Computed values

B2 CoAl [Pm-3m], +3% shear strain between [001] and [110] by r²SCAN+rVV10 -> electronic DOS in a window of about ±0.2 eV centered on the Fermi energy 0.394 states/eV per atom, average electron speed at the Fermi level 3.169 10⁵ m/s, total energy per atom referenced to zero strain 5.125 meV per atom, shear stress 4.958 GPa
intermetallic TiW [P4/nmm] by r2SCAN -> electronic DOS in a window of about ±0.2 eV centered on the Fermi energy 1.332 states/eV per atom, average electron speed at the Fermi level 3.320 10⁵ m/s, Drude plasma energy ħω_p averaged over directions 5.521 eV, ħω_p,ab 5.984 eV, ħω_p,c 4.453 eV, ⟨ρλ⟩ (orientational average) 6.563 10⁻¹⁶ Ω m²
Cr3VCN [Imm2] by r2SCAN -> electronic DOS in a window of about ±0.2 eV centered on the Fermi energy 0.757 states/eV per atom
intermetallic ZrPdAgSn [F-43m] by HSE12s -> electronic DOS in a window of about ±0.2 eV centered on the Fermi energy 0.313 states/eV per atom, average electron speed at the Fermi level 7.499 10⁵ m/s, shear modulus (VRH average) 24.61 GPa, Young's modulus E in the Hill approximation 69.56 GPa, elastic stiffness constant C11 137.8 GPa, elastic stiffness constant C12 131.1 GPa
BaCaZnCd [F-43m] by optB88-vdW -> electronic DOS in a window of about ±0.2 eV centered on the Fermi energy 0.802 states/eV per atom, average electron speed at the Fermi level 4.015 10⁵ m/s
tantalum niobium tungsten sulfide Ta2NbWS6 [R3] by HSE06 -> electronic DOS in a window of about ±0.2 eV centered on the Fermi energy 0.469 states/eV per atom
tetra-auricupride (AuCu), [100] axis strained uniaxially by +2% by HSE06 -> electronic DOS in a window of about ±0.2 eV centered on the Fermi energy 0.211 states/eV per atom, average electron speed at the Fermi level 12.29 10⁵ m/s, uniaxial stress (tension positive) 2.453 GPa
ordered Ba0.5Sr0.5 [P6_3/mmc] by PBEsol -> electronic DOS in a window of about ±0.2 eV centered on the Fermi energy 1.343 states/eV per atom, Drude plasma energy ħω_p averaged over directions 1.977 eV, ħω_p,ab 1.869 eV, ħω_p,c 2.177 eV, ⟨ρλ⟩ (orientational average) 36.38 10⁻¹⁶ Ω m², product of resistivity and electron mean free path in the ab plane 42.04 10⁻¹⁶ Ω m²
WSi [P4/nmm], +1% uniaxial strain along [100] by PBEsol -> electronic DOS in a window of about ±0.2 eV centered on the Fermi energy 0.244 states/eV per atom, average electron speed at the Fermi level 4.719 10⁵ m/s, total energy per atom referenced to zero strain 1.267 meV per atom, uniaxial stress (tension positive) 2.869 GPa
Zr2AuGa [P4/mmm] by r2SCAN -> electronic DOS in a window of about ±0.2 eV centered on the Fermi energy 0.765 states/eV per atom, average electron speed at the Fermi level 4.152 10⁵ m/s, Drude plasma energy ħω_p averaged over directions 4.920 eV, ħω_p,ab 5.520 eV, ħω_p,c 3.416 eV, ⟨ρλ⟩ (orientational average) 10.16 10⁻¹⁶ Ω m²
ordered Zr0.5Hf0.5N [Pmmn] by PBEsol -> electronic DOS in a window of about ±0.2 eV centered on the Fermi energy 0.307 states/eV per atom, shear modulus (VRH average) 168.2 GPa, Young's modulus E in the Hill approximation 419.3 GPa, Poisson's ratio νH in the Hill approximation 0.247, isotropic aggregate VP 6.852 km/s, transverse sound velocity vt of the polycrystalline aggregate 3.974 km/s
MnCuZn6 [P4/mmm], +2% biaxial strain in the (001) plane by mTASK -> electronic DOS in a window of about ±0.2 eV centered on the Fermi energy 0.218 states/eV per atom, maximum local spin moment 4.101 μ_B
tin lead silicide SnPbSi [P3m1] by PBEsol -> electronic DOS in a window of about ±0.2 eV centered on the Fermi energy 0.162 states/eV per atom
scandium tin selenide Sc2SnSe [R-3m] by PBEsol -> electronic DOS in a window of about ±0.2 eV centered on the Fermi energy 0.705 states/eV per atom, average electron speed at the Fermi level 3.175 10⁵ m/s, shear modulus (VRH average) 18.72 GPa, Young's modulus E in the Hill approximation 52.01 GPa, elastic stiffness constant C11 94.10 GPa, elastic stiffness constant C12 58.15 GPa
PbGe2Si2 [R3m], in the unit cell of SnGe2Si2 by HSE06 -> electronic DOS in a window of about ±0.2 eV centered on the Fermi energy 0.021 states/eV per atom
ordered Zr0.25Ti0.75Si [Cm], [100] axis strained uniaxially by +2% by vdW-DF-cx -> electronic DOS in a window of about ±0.2 eV centered on the Fermi energy 0.381 states/eV per atom, total energy per atom referenced to zero strain 2.913 meV per atom, uniaxial stress (tension positive) 3.113 GPa
intermetallic CaAu5 [F-43m] by HSE06 -> electronic DOS in a window of about ±0.2 eV centered on the Fermi energy 0.274 states/eV per atom
intermetallic RhCu2Al3 [Cmmm] by LDA -> electronic DOS in a window of about ±0.2 eV centered on the Fermi energy 0.216 states/eV per atom
1T-PdSe2 [P-3m1] by LDA -> electronic DOS in a window of about ±0.2 eV centered on the Fermi energy 0.414 states/eV per atom, average electron speed at the Fermi level 5.450 10⁵ m/s
B2 RhIn by WC -> electronic DOS in a window of about ±0.2 eV centered on the Fermi energy 0.630 states/eV per atom, average electron speed at the Fermi level 3.939 10⁵ m/s
calcium cobalt carbide Ca3CoC4 [C2/m], biaxially strained by +0.5% in the (100) plane by HSE06 -> electronic DOS in a window of about ±0.2 eV centered on the Fermi energy 0.207 states/eV per atom
D019 Mn3Ge, +2.4% (0001) biaxial strain, out-of-plane dimension fixed by r2SCAN -> electronic DOS in a window of about ±0.2 eV centered on the Fermi energy 0.756 states/eV per atom, spin polarization ratio near the Fermi energy -41.74 %, maximum local spin moment 3.738 μ_B, total energy per atom referenced to zero strain 6.484 meV per atom, direction-averaged in-plane stress σip (positive for tension) 2.911 GPa [measured: unstrained Mn3Ge (hexagonal, P63/mmc): ordered moment 2 μB (for Mn, neutron diffraction)]
TaNbSi3C5 [P3m1] by mBEEF (remark: doubtful: the average over energy may be far from the value at the Fermi level itself, and can even change the other way) -> electronic DOS in a window of about ±0.2 eV centered on the Fermi energy 0.320 states/eV per atom
intermetallic ScAu3Al2 [P4/mmm] by vdW-DF-C09 -> electronic DOS in a window of about ±0.2 eV centered on the Fermi energy 0.392 states/eV per atom
intermetallic Mn2IrIn [F-43m] by PBEsol (remark: not the ground state) -> electronic DOS in a window of about ±0.2 eV centered on the Fermi energy 1.001 states/eV per atom, average electron speed at the Fermi level 2.206 10⁵ m/s, spin polarization ratio near the Fermi energy -52.34 %, elastic stiffness constant C11 126.1 GPa, elastic stiffness constant C12 145.8 GPa, elastic stiffness constant C44 97.75 GPa
intermetallic Cr2Tl [I4/mmm] by HSE06 -> electronic DOS in a window of about ±0.2 eV centered on the Fermi energy 0.487 states/eV per atom, average electron speed at the Fermi level 5.354 10⁵ m/s, shear modulus (VRH average) 95.86 GPa, Young's modulus E in the Hill approximation 242.4 GPa, elastic stiffness constant C11 329.9 GPa, elastic stiffness constant C12 97.91 GPa
Zr4CN3 [Pm], on the lattice of Nb4CN3 by HISS+SOC -> electronic DOS in a window of about ±0.2 eV centered on the Fermi energy 0.265 states/eV per atom
palladium indium oxide PdInO2 [R-3m] by HSE06 -> electronic DOS in a window of about ±0.2 eV centered on the Fermi energy 0.096 states/eV per atom
AlB2-type yttrium disilicide by MN12-SX -> electronic DOS in a window of about ±0.2 eV centered on the Fermi energy 0.571 states/eV per atom, average electron speed at the Fermi level 7.123 10⁵ m/s
Sb2AlNAs2 [P3m1] by SG4 -> electronic DOS in a window of about ±0.2 eV centered on the Fermi energy 0.291 states/eV per atom
intermetallic V3Pd2 [I4/mmm] by BEEF-vdW -> electronic DOS in a window of about ±0.2 eV centered on the Fermi energy 0.916 states/eV per atom
intermetallic Nb3Cr [P4/mmm] by r²SCAN+SOC -> electronic DOS in a window of about ±0.2 eV centered on the Fermi energy 1.132 states/eV per atom